{"compound": "amorphous SiO₂ with 4.1 OH groups per square nanometer", "system": "reaction (O)2HfCl2* + H2O → (O)2HfCl(OH)* + HCl (co-reactant's ligand exchange; following O-H* + HfCl4 → O-HfCl3* + HCl and then O-H* + O-HfCl3* → (O)2HfCl2* + HCl; the grafted Hf is bonded to two O and one OH of the surface), surface cell area 1.45 nm²", "method": "ωB97M-V//r2SCAN+rVV10", "remark": "not checked against measurements; one patch of a glass that a learned potential made", "E_ads before reaction (negative = bound) [eV]": -1.11, "overall reaction energy, from separated reactants to separated products [eV]": 0.36, "energy of the separated products relative to the separated reactants, at the best site found [eV]": 0.25, "reaction energy from separated reactants to adsorbed products, before desorption [eV]": -0.10, "desorption energy of the volatile product [eV]": 0.46}
{"compound": "Si(111), with one Br on each top Si atom", "system": "etch step (*Si)3SiBr + H2O(g) → (*Si)2SiBr(OH) + *SiH (H2O breaking the Si-Si back bond), 1.15 nm² cell", "method": "r2SCAN+rVV10", "remark": "not checked against measurements", "adsorption energy E_ads before reaction (negative = exothermic) [eV]": -0.08, "reaction energy ΔEr (product relative to isolated reactants) [eV]": 0.73}